First-principles data

Nb3Mo3C4 (P4mm), (001) plane strained biaxially by -0.8% by r2SCAN -> a-axis lattice constant 3.108 Å, lattice constant c 12.60 Å, density 8.387 g cm⁻³, mean distance to the closest neighbouring atom 2.113 Å, shortest Nb–X distance (X in the first shell) 2.125 Å, distance from Nb to its farthest first-shell neighbor 2.198 Å
HfZrO4 (P-4m2) by PBE -> a-axis lattice constant 3.612 Å, lattice constant c 5.262 Å, density 8.074 g cm⁻³, mean distance to the closest neighbouring atom 2.076 Å, shortest Zr–X distance (X in the first shell) 2.079 Å, distance from Zr to its farthest first-shell neighbor 2.079 Å
Ti2ZrMoSi4 (Pm), +3.6% uniaxial deformation along [100] by PBE -> a-axis lattice constant 5.242 Å, length of lattice vector b 3.666 Å, lattice constant c 6.529 Å, density 5.233 g cm⁻³, mean distance to the closest neighbouring atom 2.516 Å, shortest Si–X distance (X in the first shell) 2.413 Å
Ti6GaBSb (P-6), -1% uniaxial deformation along [0001] by PBE -> a-axis lattice constant 7.021 Å, lattice constant c 3.372 Å, density 5.646 g cm⁻³, mean distance to the closest neighbouring atom 2.545 Å, shortest Ga–X distance (X in the first shell) 2.728 Å, distance from Ga to its farthest first-shell neighbor 2.755 Å
ordered GaAl0.5In0.5O3 (R3), at 6 GPa by PBEsol -> a-axis lattice constant 5.030 Å, lattice constant c 13.42 Å, density 6.394 g cm⁻³, mean distance to the closest neighbouring atom 1.916 Å, shortest In–X distance (X in the first shell) 2.064 Å, distance from In to its farthest first-shell neighbor 2.270 Å
ScInN2 (P4/mmm) by PBE -> a-axis lattice constant 3.253 Å, lattice constant c 4.654 Å, density 6.332 g cm⁻³, mean distance to the closest neighbouring atom 2.300 Å
FeNi5 (P-3m1), at 4 GPa by PBE -> a-axis lattice constant 2.479 Å, lattice constant c 12.18 Å, density 8.950 g cm⁻³, mean distance to the closest neighbouring atom 2.474 Å, shortest Fe–X distance (X in the first shell) 2.479 Å, distance from Fe to its farthest first-shell neighbor 2.491 Å
rock-salt indium arsenide (Fm-3m) by PBEsol -> a-axis lattice constant 5.653 Å, density 6.975 g cm⁻³, mean distance to the closest neighbouring atom 2.827 Å; vs observed: InAs (sphalerite, F-43m): density = 5.66 g/cm³